First-principles data

- zinc blende GeSi (110) surface, slab thickness 3.9 Å, H-passivated: PBEsol surface formation energy with respect to the bulk and H₂ molecules 0.254 J m-2
- β-carborundum (110) surface, slab thickness 6.2 Å, H-passivated: PBE+D3 (remark: doubtful: it includes the strain energy of another functional's geometry) surface formation energy with respect to the bulk and H₂ molecules 0.066 J m-2
- 4H-germanium (0001) surface, slab thickness 19.7 Å, H-passivated: PBEsol surface formation energy with respect to the bulk and H₂ molecules 0.267 J m-2
- GeSn (110) surface (space group F-43m), slab thickness 8.8 Å, H-passivated: PET-OMAD-S (machine-learned potential) surface formation energy with respect to the bulk and H₂ molecules 0.419 J m-2
- Ge₃Sn (10-10) surface (space group P-3m1), slab thickness 10.8 Å, H-passivated: MACE-MPA-0 (machine-learned potential) surface formation energy with respect to the bulk and H₂ molecules 0.255 J m-2